Task: estimate the DFT-PBEsol result for the (100) surface of orthorhombic La₃Mn₂N₅ (space group Immm, orthorhombic) (5.4 Å film) (remark: not the ground state; doubtful: the cell's symmetry or starting geometry may have kept it from a lower structure).
Answer: workfunction 3.38 eV

Q: What does DFT-PBEsol give for the (010) surface of orthorhombic MnPt₆Zn₅ (space group Cmmm, orthorhombic) (12.0 Å film) (remark: not the ground state)?
A: The workfunction is 4.84 eV.

Q: What does DFT (r2SCAN) give for the (10-11) surface of rhombohedral Fe₂CoNi₂ (space group R-3m, rhombohedral) (8.6 Å film)?
A: The workfunction is 4.57 eV.

Q: What does WC give for a (10-11) thin film of Ta₇Cr₆ (about 8 Å thick, with Co for the outermost Cr)?
A: The workfunction is 3.82 eV.

Task: estimate the DFT-PBEsol result for the (11-20) surface of rhombohedral PtPdAgB (space group R3m, rhombohedral) (9.2 Å film).
Answer: workfunction 4.78 eV

Q: What does optB88-vdW give for the (110) surface of tetragonal Pd₄AuZn₅ (space group P4/mmm, tetragonal) (6.1 Å film)?
A: The workfunction is 4.82 eV.

Task: estimate the DFT-PBEsol result for the (11-20) surface of trigonal BaCuTeO₆ (space group P312, trigonal) (5.1 Å film).
Answer: workfunction 6.98 eV

Task: estimate the MS1 result for the (010) surface of orthorhombic ScTi₂N₂ (space group Immm, orthorhombic) (4.1 Å film).
Answer: workfunction 2.72 eV

Q: What does hybrid DFT (HSE06) give for the (11-20) surface of SrNiSi2 (space group R3m) (7.8 Å film)?
A: The workfunction is 3.40 eV.

Task: estimate the DFT (LDA) result for the (110) surface of YScRhPt (space group P4mm) (9.4 Å film).
Answer: workfunction 3.86 eV

Task: estimate the DFT (LDA) result for the (010) surface of monoclinic IrPdSi₂ (space group P2₁/m, monoclinic) (7.0 Å film).
Answer: workfunction 5.00 eV

Q: What does r2SCAN+rVV10 give for a two-dimensional structure of monoclinic V₂Pt₃Se₅Te₅ (space group Cm, monoclinic) (2 layers) (remark: doubtful)?
A: The workfunction is 4.86 eV.

Q: What does hybrid DFT (HSE06) give for the (001) surface of monoclinic NiCu₂Sn₄ (space group C2/m, monoclinic) (5.1 Å film) (remark: doubtful)?
A: The workfunction is 4.37 eV.

Q: What does DFT-PBEsol give for the (10-10) surface of Sc3Pt3CuGe2 (space group P-62m) (17.0 Å film)?
A: The workfunction is 3.94 eV.

Task: estimate the DFT-PBEsol result for the (010) surface of orthorhombic Ti₆VRh₅ (space group Cmmm, orthorhombic) (12.9 Å film).
Answer: workfunction 4.49 eV

Task: estimate the vdW-DF3-opt1 result for the (001) surface of tetragonal CsF₂ (space group I4/mmm, tetragonal) (7.1 Å film).
Answer: workfunction 7.31 eV